First-principles data

Calculations on SmAg2In [Fm-3m] with r2SCAN yield a maximum phonon frequency of 146 cm⁻¹, an arithmetic mean of the phonon frequencies of 91 cm⁻¹, a T_D derived from the average phonon frequency of 176 K, a largest phonon DOS gap of 0 cm⁻¹, a zero-point energy of 17.0 meV/atom and a specific heat c_v at 298 K of 0.204 J/(g K).
With r2SCAN, we obtain for filled skutterudite EuFe4P12 a maximum phonon frequency of 423 cm⁻¹, an arithmetic mean of the phonon frequencies of 302 cm⁻¹, a T_D derived from the average phonon frequency of 580 K, a largest phonon DOS gap of 15 cm⁻¹, a zero-point energy of 56.3 meV/atom and a specific heat c_v at 298 K of 0.472 J/(g K).
Calculations on Ga2MoO6Sc [#15] with r2SCAN+U yield a maximum phonon frequency of 767 cm⁻¹, a maximum longitudinal phonon frequency at the Gamma point of 763 cm⁻¹, an arithmetic mean of the phonon frequencies of 381 cm⁻¹, a T_D derived from the average phonon frequency of 732 K, a largest phonon DOS gap of 0 cm⁻¹ and a zero-point energy of 70.9 meV/atom.
With r2SCAN, we obtain for monazite-type O4SeSr a maximum phonon frequency of 950 cm⁻¹, a maximum longitudinal phonon frequency at the Gamma point of 950 cm⁻¹, an arithmetic mean of the phonon frequencies of 371 cm⁻¹, a T_D derived from the average phonon frequency of 711 K, a largest phonon DOS gap of 350 cm⁻¹ and a zero-point energy of 68.9 meV/atom.
With r2SCAN, we obtain for Na2C2O4 [P21/c] a maximum phonon frequency of 1742 cm⁻¹, a maximum longitudinal phonon frequency at the Gamma point of 1742 cm⁻¹, an arithmetic mean of the phonon frequencies of 532 cm⁻¹, a T_D derived from the average phonon frequency of 1020 K, a largest phonon DOS gap of 450 cm⁻¹ and a zero-point energy of 98.9 meV/atom.
Calculations on As2MnO4 [#135] with r2SCAN+U yield a maximum phonon frequency of 820 cm⁻¹, an arithmetic mean of the phonon frequencies of 325 cm⁻¹, a T_D derived from the average phonon frequency of 624 K, a largest phonon DOS gap of 86 cm⁻¹, a zero-point energy of 60.5 meV/atom and a specific heat c_v at 298 K of 0.514 J/(g K).
With r2SCAN, we obtain for Ca(OH)2 [P21/c] a maximum phonon frequency of 3742 cm⁻¹, a maximum longitudinal phonon frequency at the Gamma point of 3742 cm⁻¹, an arithmetic mean of the phonon frequencies of 844 cm⁻¹, a T_D derived from the average phonon frequency of 1620 K, a largest phonon DOS gap of 2406 cm⁻¹ and a zero-point energy of 157.0 meV/atom.
With r2SCAN, we obtain for Cd2F2O3Se [#62] a maximum phonon frequency of 825 cm⁻¹, an arithmetic mean of the phonon frequencies of 285 cm⁻¹, a T_D derived from the average phonon frequency of 548 K, a largest phonon DOS gap of 172 cm⁻¹, a zero-point energy of 53.1 meV/atom and a specific heat c_v at 298 K of 0.423 J/(g K).
Calculations on Cd7MgTe8 [#216] with r2SCAN+rVV10 yield a maximum phonon frequency of 258 cm⁻¹, a maximum longitudinal phonon frequency at the Gamma point of 256 cm⁻¹, an arithmetic mean of the phonon frequencies of 109 cm⁻¹, a T_D derived from the average phonon frequency of 208 K, a largest phonon DOS gap of 82 cm⁻¹ and a zero-point energy of 20.2 meV/atom.
With r2SCAN+U, we obtain for F6FeNa3 [#14] a maximum phonon frequency of 568 cm⁻¹, a maximum longitudinal phonon frequency at the Gamma point of 568 cm⁻¹, an arithmetic mean of the phonon frequencies of 250 cm⁻¹, a T_D derived from the average phonon frequency of 479 K, a largest phonon DOS gap of 33 cm⁻¹ and a zero-point energy of 46.4 meV/atom.
Calculations on CuC4N2H4Cl2 [#12] with r2SCAN+rVV10 yield a maximum phonon frequency of 3230 cm⁻¹, an arithmetic mean of the phonon frequencies of 936 cm⁻¹, a T_D derived from the average phonon frequency of 1795 K, a largest phonon DOS gap of 1589 cm⁻¹, a zero-point energy of 174.0 meV/atom and a specific heat c_v at 298 K of 0.719 J/(g K).
With r2SCAN, we obtain for weberite-type NbNd3O7 [#62] a maximum phonon frequency of 845 cm⁻¹, an arithmetic mean of the phonon frequencies of 314 cm⁻¹, a T_D derived from the average phonon frequency of 601 K, a largest phonon DOS gap of 29 cm⁻¹, a zero-point energy of 58.3 meV/atom and a specific heat c_v at 298 K of 0.347 J/(g K).
Calculations on Ba2CaSrTe4 [#10] with r2SCAN+rVV10 yield a maximum phonon frequency of 185 cm⁻¹, a maximum longitudinal phonon frequency at the Gamma point of 185 cm⁻¹, an arithmetic mean of the phonon frequencies of 95 cm⁻¹, a T_D derived from the average phonon frequency of 183 K, a largest phonon DOS gap of 0 cm⁻¹ and a zero-point energy of 17.7 meV/atom.
Calculations on CdCrF6 [#148] with r2SCAN+U yield a maximum phonon frequency of 707 cm⁻¹, a maximum longitudinal phonon frequency at the Gamma point of 699 cm⁻¹, an arithmetic mean of the phonon frequencies of 286 cm⁻¹, a T_D derived from the average phonon frequency of 548 K, a largest phonon DOS gap of 46 cm⁻¹ and a zero-point energy of 53.1 meV/atom.
With r2SCAN, we obtain for HfRu2Si [#225] a maximum phonon frequency of 356 cm⁻¹, a maximum longitudinal phonon frequency at the Gamma point of 310 cm⁻¹, an arithmetic mean of the phonon frequencies of 204 cm⁻¹, a T_D derived from the average phonon frequency of 391 K, a largest phonon DOS gap of 0 cm⁻¹ and a zero-point energy of 37.9 meV/atom.
Calculations on CsF3OV [#55] with r2SCAN+U yield a maximum phonon frequency of 1041 cm⁻¹, a maximum longitudinal phonon frequency at the Gamma point of 1041 cm⁻¹, an arithmetic mean of the phonon frequencies of 280 cm⁻¹, a T_D derived from the average phonon frequency of 537 K, a largest phonon DOS gap of 382 cm⁻¹ and a zero-point energy of 52.0 meV/atom.
Calculations on La4Ge3 [I-43d] with r2SCAN (remark: may be too low, without LO-TO splitting) yield a maximum phonon frequency of 174 cm⁻¹.
Calculations on γ-CaO4S [#181] with r2SCAN yield a maximum phonon frequency of 1231 cm⁻¹, a maximum longitudinal phonon frequency at the Gamma point of 1231 cm⁻¹, an arithmetic mean of the phonon frequencies of 488 cm⁻¹, a T_D derived from the average phonon frequency of 937 K, a largest phonon DOS gap of 337 cm⁻¹ and a zero-point energy of 90.8 meV/atom.
With r2SCAN, we obtain for alpha-MgPd3 [I4/mmm] a maximum phonon frequency of 259 cm⁻¹, an arithmetic mean of the phonon frequencies of 157 cm⁻¹, a T_D derived from the average phonon frequency of 301 K, a largest phonon DOS gap of 31 cm⁻¹, a zero-point energy of 29.2 meV/atom and a specific heat c_v at 298 K of 0.275 J/(g K).
With r2SCAN, we obtain for B6HfO18Sr7 [#148] a maximum phonon frequency of 1390 cm⁻¹, a maximum longitudinal phonon frequency at the Gamma point of 1390 cm⁻¹, an arithmetic mean of the phonon frequencies of 461 cm⁻¹, a T_D derived from the average phonon frequency of 884 K, a largest phonon DOS gap of 184 cm⁻¹ and a zero-point energy of 85.7 meV/atom.
Calculations on CdCu2GeS2Se2 [#42] with r2SCAN yield a maximum phonon frequency of 357 cm⁻¹, a maximum longitudinal phonon frequency at the Gamma point of 356 cm⁻¹, an arithmetic mean of the phonon frequencies of 170 cm⁻¹, a T_D derived from the average phonon frequency of 326 K, a largest phonon DOS gap of 37 cm⁻¹ and a zero-point energy of 31.6 meV/atom.
Calculations on AlH4Li [#88] with r2SCAN+rVV10 yield a maximum phonon frequency of 1804 cm⁻¹, an arithmetic mean of the phonon frequencies of 784 cm⁻¹, a T_D derived from the average phonon frequency of 1504 K, a largest phonon DOS gap of 616 cm⁻¹, a zero-point energy of 145.8 meV/atom and a specific heat c_v at 298 K of 1.90 J/(g K).
Calculations on As2CuGa3Se2 [#115] with r2SCAN (remark: may be too low, without LO-TO splitting) yield a maximum phonon frequency of 285 cm⁻¹.
Calculations on CMgSc3 [#221] with r2SCAN yield a maximum phonon frequency of 488 cm⁻¹, an arithmetic mean of the phonon frequencies of 244 cm⁻¹, a T_D derived from the average phonon frequency of 468 K, a largest phonon DOS gap of 23 cm⁻¹, a zero-point energy of 45.4 meV/atom and a specific heat c_v at 298 K of 0.641 J/(g K).
Calculations on CoIn2O8Te [#65] with r2SCAN+U (remark: may be too low, without LO-TO splitting) yield a maximum phonon frequency of 793 cm⁻¹.
With r2SCAN, we obtain for AlBCu2Se4 [#82] a maximum phonon frequency of 561 cm⁻¹, a maximum longitudinal phonon frequency at the Gamma point of 550 cm⁻¹, an arithmetic mean of the phonon frequencies of 222 cm⁻¹, a T_D derived from the average phonon frequency of 427 K, a largest phonon DOS gap of 141 cm⁻¹ and a zero-point energy of 41.4 meV/atom.
Calculations on chalcocyanite (CuO4S) with r2SCAN yield a maximum phonon frequency of 1275 cm⁻¹, a maximum longitudinal phonon frequency at the Gamma point of 1275 cm⁻¹, an arithmetic mean of the phonon frequencies of 490 cm⁻¹, a T_D derived from the average phonon frequency of 939 K, a largest phonon DOS gap of 181 cm⁻¹ and a zero-point energy of 91.1 meV/atom.
With r2SCAN, we obtain for CoGa2S4 [#82] a maximum phonon frequency of 384 cm⁻¹, a maximum longitudinal phonon frequency at the Gamma point of 384 cm⁻¹, an arithmetic mean of the phonon frequencies of 231 cm⁻¹, a T_D derived from the average phonon frequency of 444 K, a largest phonon DOS gap of 35 cm⁻¹ and a zero-point energy of 43.0 meV/atom.
Calculations on NdO3V [#2] with r2SCAN+U yield a maximum phonon frequency of 685 cm⁻¹, an arithmetic mean of the phonon frequencies of 338 cm⁻¹, a T_D derived from the average phonon frequency of 649 K, a largest phonon DOS gap of 88 cm⁻¹, a zero-point energy of 62.9 meV/atom and a specific heat c_v at 298 K of 0.403 J/(g K).
With r2SCAN+rVV10, we obtain for CaH4O4P2 [#15] a maximum phonon frequency of 2434 cm⁻¹, an arithmetic mean of the phonon frequencies of 779 cm⁻¹, a T_D derived from the average phonon frequency of 1494 K, a largest phonon DOS gap of 1141 cm⁻¹, a zero-point energy of 144.8 meV/atom and a specific heat c_v at 298 K of 0.854 J/(g K).
With r2SCAN+rVV10, we obtain for CdHg2MgTe4 [#121] a maximum phonon frequency of 260 cm⁻¹, a maximum longitudinal phonon frequency at the Gamma point of 260 cm⁻¹, an arithmetic mean of the phonon frequencies of 107 cm⁻¹, a T_D derived from the average phonon frequency of 206 K, a largest phonon DOS gap of 91 cm⁻¹ and a zero-point energy of 19.9 meV/atom.
With r2SCAN+rVV10, we obtain for shcherbinaite (O5V2) a maximum phonon frequency of 1106 cm⁻¹, a maximum longitudinal phonon frequency at the Gamma point of 1104 cm⁻¹, an arithmetic mean of the phonon frequencies of 425 cm⁻¹, a T_D derived from the average phonon frequency of 815 K, a largest phonon DOS gap of 35 cm⁻¹ and a zero-point energy of 79.0 meV/atom.